According to HSE06-D3(BJ)//r²SCAN+rVV10, the reaction Al(hfac)* + 2 F* → Al vacancy + AlF2(hfac)(g) at a top Al atom (originally bonded to 5 F) on five-coordinate site of α-AlF3(01-12) (A = 1.92 nm² per surface cell) (remark: not checked against measurements) has an E_des of the etch product of 5.23 eV. According to r2SCAN, a Ga atom (bonded to 4 O at 1.82 to 1.91 Å) in a-InGaZnO4 cooled at a rate of 270 × 10¹² K/s (undefected host, quenched structure no. 8) (remark: such values missed their lab check; a learned potential made the glass) has a NQCC C_Q for Ga-71 of -20.1 MHz and a quadrupolar asymmetry parameter ηQ of 0.73. At the r²SCAN+rVV10 level, brookite SnO2 (stress-free, space group Pbca) (remark: not checked against measurements; the brookite cell's phonons weren't tested) shows a mean tin–ligand distance of 2.060 Å and an effective coordination number (ECN) of tin of 6. According to ωB97X-D3(BJ), gaseous WMe3 (name: trimethyltungsten) has a ZPE of 2.826 eV. According to r²SCAN+rVV10, polar orthorhombic Hf0.5Zr0.5O2 (space group Pca2₁) ((001) epitaxial film, 0% biaxial strain, alloy modeled by one Hf16Zr16O64 SQS) (remark: not checked against measurements) has an a-axis lattice constant of 5.250 Å, a lattice constant b of 5.040 Å and a c lattice parameter of 5.063 Å. At the rev-vdW-DF2 level, Ti(CH3NCH2)(N(CH3)2)2Cp adsorbed on Si-terminated TiSi(210) (axes b < c < a) (remark: this method missed its lab check; some starts fell apart, so it may be short-lived) shows a reaction energy to form it from solid titanium and gaseous CH4, NH3 and H2 of 8.65 eV. At the scalar-relativistic Hartree-Fock level, the isolated neutral Y–Hf diatomic system (ΔE = E_pair − ΣE_atom, lowest electronic state identified) (remark: not checked against measurements; lacks spin-orbit coupling, which matters here) shows an E_int at R = 1.1 Å of 146.9 eV, an E_int at R = 1.2 Å of 96.20 eV, an E_int at R = 1.3 Å of 64.16 eV, an E_int at R = 1.4 Å of 43.13 eV, an E_int at R = 1.5 Å of 28.89 eV and an E_int at R = 1.6 Å of 19.39 eV. According to r²SCAN+rVV10, Bi adatom on a free-standing 1H-MoS2 monolayer with a nearest-neighbour S divacancy in the top layer (relaxed adsorption geometry, approach from above, periodic sheet of 79 atoms) has an E_HOMO vs. vacuum level on the side with the atom of -5.79 eV and a LUMO energy relative to the vacuum level on the atom's side of -5.40 eV. According to r²SCAN+rVV10, the reaction SiH2(g) → SiH2* (addition to dangling bonds; the Si atom bridges the two sites) at an atom of a step's edge and the lower terrace's nearest (bare Si and bare C) on otherwise hydrogen-covered (000-1) face of 4H-SiC with bilayer steps (lateral cell area of 2.62 nm²) (remark: this method missed its lab check on barriers; no saddle was found) has an Ea from the start of the path of 0.00 eV. According to ωB97M-V/SMD//B3LYP-D4, the transition state in the aqueous oxidation of the Ge-H bond of GeH(GeH3)2-H (a cluster model of germanium) by peracetic acid with HF (3 further explicit waters, etchant at 1 mol/L, its parts already together, one-step oxidation; at this point: Ge-O forms, H-O forms, Ge-H breaks and O-O breaks) (remark: probably too high, as this functional overestimates saddles with a long O-O bond) has a Ge-H WBO (bond to leaving group) of 0.69, a charge of the central Ge in Knizia's intrinsic atomic orbital scheme of 0.19 e, a charge of the departing H atom in the intrinsic atomic orbital basis of 0.01 e and a WBI(Ge–O, forming) of 0.11. According to transition-state theory on ωB97M(2)//PBE0-D3(BJ), the gas-phase reaction AlH3(NMe3) + HF → AlH2F(NMe3) + H2 (remark: not checked against measurements; the reactants first form a complex; the barrier from the reactants' complex may be much higher) has a log10 of the pseudo-first-order rate constant in s⁻¹ at 100 Pa of co-reactant and 200 °C of 2.8, a log10 of the pseudo-first-order rate constant in s⁻¹ at 100 Pa of co-reactant and 300 °C of 2.8 and a log10 of the pseudo-first-order rate constant in s⁻¹ at 100 Pa of co-reactant and 400 °C of 2.9. According to LC-ωPBE-D3(BJ)/SMD//B3LYP-D4, the aqueous cleavage of the Si-Si bond of SiH(OSiH3)2-SiH3 (a cluster model of silicon's native oxide) by F⁻ (3 additional explicit H₂O, etchant at 1 mol L⁻¹, associative reaction path) (remark: this method missed its lab check) has a G(TS4) − G(separated reactants) for H transfer at 25 °C of 70.2 kJ/mol and a relative Gibbs energy of the post-reaction complex (25 °C, separated reactants as zero) of -71.9 kJ/mol.